DFT results

At the r²SCAN with spin-orbit coupling, by independent particles and with the shift to HSE06's gap level, LiMg₁₁HgAu₅Al₆O₂₄ [#2] (gap: HSE06, wavelength: 589, thickness: 500) shows a difference in optical absorption threshold between polarizations including spin-orbit interaction of 2.23 eV, an optical absorption coefficient at 589 nm including spin-orbit coupling of 0 per μm, a maximum theoretical photovoltaic efficiency of a 500 nm thick absorber layer including spin-orbit coupling of 15.4 % and an electronic part of the relative permittivity at the IPA level with spin-orbit effects of 5.19.
At the r²SCAN with spin-orbit coupling, by independent particles and with the shift to HSE06's gap level, LiMg6Ga2AlTe9 [Cm] (gap: HSE06, wavelength: 589, thickness: 500) shows a difference in optical absorption threshold between polarizations including spin-orbit interaction of 1.39 eV, a maximum theoretical photovoltaic efficiency of a 500 nm thick absorber layer including spin-orbit coupling of 24.2 % and an electronic part of the relative permittivity at the IPA level with spin-orbit effects of 6.25.
According to r²SCAN with spin-orbit coupling, by independent particles and with the shift to HSE06's gap, MgBe₇Te₈ [#5] (gap: HSE06, wavelength: 635, thickness: 500) has a difference in optical absorption threshold between polarizations including spin-orbit interaction of 0.03 eV, an optical absorption coefficient at 635 nm including spin-orbit coupling of 0 per μm, a maximum theoretical photovoltaic efficiency of a 500 nm thick absorber layer including spin-orbit coupling of 1.1 % and an electronic part of the relative permittivity at the IPA level with spin-orbit effects of 6.64.